Computed values

## amorphous InGaZnO4, O atom (bonded to 2 In and 1 Ga; 3.91 Å from the defect) at an O vacancy holding one H (charge -1; as H on metal; the missing O was bonded to 1 Ga and 2 Zn; nearest metals Ga at 1.7 Å, Zn at 1.9 Å, Zn at 2.1 Å, Ga at 3.2 Å and Ga at 3.6 Å)
r²SCAN results
remark: not checked against measurements; a learned potential made the glass; it may ionize in a larger cell; metals trap two of the electrons, and in HSE06 such forms are almost never as stable as charge +1; without the cell's charged background, about 0.2 eV higher per unit of positive charge; with the core hole its sign may differ
initial-state O 1s binding-energy shift (relative to its element's mean in the defect-free film): -0.32 eV
initial-state O 1s binding-energy shift (relative to the same atom without the defect): 0.20 eV